When CsEr₆CI₁₂ in R-3, rhombohedral is calculated with HSE06 (remark: 4f levels left out), the calculated least direct gap is 0.94 eV and the calculated band gap with spin-orbit coupling is 0.91 eV.
When C₆H₅ClN₄ in P2₁/c, monoclinic is calculated with r2SCAN+rVV10, the field gradient Vzz (Cl) is 37.4 ×10²¹ V/m², the field gradient's asymmetry (Cl) is 0.25, the quadrupole coupling size (Cl) is 73.9 MHz and the highest NQR line (Cl) is 37.3 MHz.
When LiAcCu₂As₂ in P-3m1, trigonal is calculated with r²SCAN, the calculated band gap with spin-orbit coupling is 0.00 eV.
We ran r²SCAN on ZrPd₂Cu in Pmmn, orthorhombic and found that its unscreened plasma energy of free electrons is 4.80 eV, its least unscreened plasma energy over polarisations is 3.70 eV, its lowest plasmon is 11.08 eV, its sunlight absorbed by an opaque piece is 46 %, its daylight through a 10 nm film is 21 % and its width of hyperbolic range is 0.00 eV.
We ran r2SCAN shifted to the HSE06 gap on Ag₂ZnAlF₇ in Imma, orthorhombic and found that its onset of direct absorption at 1 per μm is 4.94 eV, its calculated onset above band gap is 1.07 eV, its onset of direct absorption at 10 per μm is 7.12 eV, its direct absorption at 589 nm is 0.00 per μm and its efficiency of an ideal solar cell 0.5 μm thick by direct absorption is 0.0 %.
When ScIrIn in P-62m, hexagonal is calculated with r²SCAN, the volume is 18.6 Å³/atom.
When caesium ferrate in Pnma, orthorhombic is calculated with r2SCAN+U, the elastic constant (C11) is 40.4 GPa, the elastic constant (C12) is 18.8 GPa, the elastic constant (C13) is 18.2 GPa, the elastic constant (C22) is 44.1 GPa, the elastic constant (C23) is 17.7 GPa and the elastic constant (C33) is 40.5 GPa.
When Li₂NpO₃ in Cmmm, orthorhombic is calculated with r2SCAN+U, the largest spin moment within a sphere is 2.60 μB.